Simulation summary

In for Si in plane 2 (site 4, with 4 Si as neighbours) at a contact of amorphous Ti0.33Si0.67 on Si, sample 4 by r2SCAN (VASP, relaxed, spin orbit: False) => segregation energy E_seg from the bulk -0.97 eV, n-SBH change 0.400 eV, dopant-induced volume change 6.35 Å³
reaction in which AlF inserts into the bond between H3Si and NH2 by CCSD(T) at the basis limit => E_bind of the complex 23.77 kJ/mol, barrier to insertion 71.91 kJ/mol, ΔE_rxn -107.95 kJ/mol
oxygen on the (0001) face of ruthenium by PET-MAD (a learned potential) => adsorption energy ΔE_O at θ = 1/4 ML -3.64 eV, incremental adsorption energy of O from 1/4 to 1/2 ML coverage -3.40 eV, energy of adsorption of additional oxygen from 1/2 up to 1 monolayer coverage -2.39 eV, perpendicular O vibrational frequency at 1/4 ML 509 cm^-1
oxygen on Tc(0001) by r2SCAN (our DFT code, four layers) => adsorption energy ΔE_O at θ = 1/4 ML -3.77 eV, incremental adsorption energy of O from 1/4 to 1/2 ML coverage -3.54 eV, energy of adsorption of additional oxygen from 1/2 up to 1 monolayer coverage -2.95 eV, adsorbate-induced work function change at 1/4 ML 0.29 eV, perpendicular O vibrational frequency at 1/4 ML 525 cm^-1